Computed values

At the r2SCAN meta-GGA level, MnAcN2 (C2, No. 5) shows a calculated bandgap energy of 0.36 eV.

According to r²SCAN+U, Fe2TiO5 (C2/m) (remark: without LO-TO splitting) has an ω_max(Γ) of 790 cm⁻¹.

According to r²SCAN+U, hexagonal InFeO3 has a μ₀M (noncollinearity allowed) of 0.00 T and a resultant moment per magnetic site with spin orientations relaxed of 0.00 μ_B.

According to r2SCAN meta-GGA, Lu3Sc3V6Ge5Si (Imm2) has a largest atomic magnetic moment of 1.88 μ_B, a magnetization of 0.00 T and a magnitude of the spin polarisation P at the Fermi energy of 0.00 %.

At the r2SCAN meta-GGA level, V3MnO (P4/mmm) shows a largest atomic magnetic moment of 3.76 μ_B, a magnetization of 0.40 T, a magnitude of the spin polarisation P at the Fermi energy of 37 % and an energy change from FM to the most stable non-FM ordering of -49 meV per magnetic atom.

According to r²SCAN+DMFT at 600 K, LiNi2O4 (Fd-3m) (double counting: following, bands: r2scan, kelvin: 600) has a share of the density of states projected onto magnetic ions at the poorer gap edge in dynamical mean-field theory (0 if there is no gap or a wide band sets it) of 0.00 %.

According to r2SCAN meta-GGA, BiNbTa6 (Pm-3, No. 200) has a formation enthalpy of 0.08 eV per atom.

According to HSE06 hybrid DFT, FeCuYBaO5 (P4mm, No. 99) has a calculated bandgap energy of 2.72 eV.

According to r2SCAN meta-GGA, LaAu2O (P4/nmm) has a cell volume per atom of 20.5 Å^3/atom.

According to HSE06 fit to orders, Monte Carlo, Cr2MgTe4 (Fd-3m, No. 227) (transition: Curie) has a TC from Jij fitted to HSE06 energies of spin configurations of 140 K.

According to r²SCAN+U, InFe3O6 (Cm, No. 8) has a formation enthalpy of -1.66 eV per atom.

At the r2SCAN meta-GGA level, Al3Ti5Ba (P21/m, No. 11) shows a calculated density of 3.95 g/cm³, a ΔE vs. competing phases of 110 meV/atom, an atomization energy per atom of 4.24 eV per atom and an electronic density of states at the Fermi level N(EF) of 0.63 per eV per atom.